DFT results

Compound, Symmetry, Functional, Result
FeGeOS, "Pca2_1, orthorhombic", DFT-r2SCAN, "rms displacement at 298 K (O, a) 0.156 Å; rms displacement at 298 K (O, b) 0.107 Å; rms displacement at 298 K (O, c) 0.107 Å; rms displacement at 298 K (S, a) 0.123 Å; rms displacement at 298 K (S, b) 0.112 Å; rms displacement at 298 K (S, c) 0.122 Å"
VCoNi, "Cmcm, orthorhombic", r2SCAN with spin–orbit coupling, magnetic anisotropy constant 0.041 MJ/m³; magnetic anisotropy energy 0.0087 meV per magnetic atom